Calculated properties

formula & system & functional & remark & result \\
\hline
α-cristobalite SiO2(101) with 4.9 single silanols per nm² & reaction Hf-O-H* + Ti(OMe)4 → Hf-O-Ti(OMe)3* + MeOH (next cycle's ligand exchange; following O-H* + HfCl4 → O-HfCl3* + HCl and then O-HfCl3* + H2O → O-HfCl2(OH)* + HCl and then O-HfCl2(OH)* + H2O → O-HfCl(OH)2* + HCl and then O-HfCl(OH)2* + H2O → O-Hf(OH)3* + HCl; the grafted Hf is bonded to one O and one OH of the surface), 1.63 nm² cell & RPBE//r²SCAN+rVV10 & not checked against measurements & adsorption energy before reaction, E(adsorbed) − E(separated) -0.49 eV; reaction energy from separated reactants to separated products -0.13 eV; ΔE$_{rxn}$ from the separated reactants to the adsorbed products, prior to desorption -0.36 eV; ΔE$_{des}$ of the gaseous product 0.23 eV \\
clean silicon (001) surface with a 2×1 reconstruction & reaction SiH2Cl2(g) → SiHCl2* + H* (dissociative adsorption; SiHCl2 goes to the Ge atom and H to the Si atom) at neighbouring atoms of two dimers in one row (bare Si and bare Ge), 2.36 nm² supercell & RPBE//r²SCAN+rVV10 & not checked against measurements & adsorption energy before reaction, E(adsorbed) − E(separated) 0.19 eV \\
otherwise hydrogen-terminated Si(001) 2x1 surface & reaction SiH4(g) → SiH3* + H* (dissociative adsorption) at the two atoms of one dimer (bare Si and bare Si), 2.36 nm² supercell & RPBE//r²SCAN+rVV10 & not checked against measurements & adsorption energy before reaction, E(adsorbed) − E(separated) 0.07 eV; reaction energy with the separated reactants as the zero of energy, to the product -1.80 eV \\
Si(001)-(2×1) with spectator H adatoms and a single As atom in the closest equivalent top-layer site without a direct bond to the reaction site & reaction Si2H6(g) → SiH3* + SiH3* (dissociative adsorption) at the two atoms of one dimer (bare Si and bare Si), bare As (no H), cell area 2.36 nm² & r²SCAN+rVV10 & not checked against measurements & adsorption energy before reaction, E(adsorbed) − E(separated) -0.47 eV; reaction energy with the separated reactants as the zero of energy, to the product -2.70 eV \\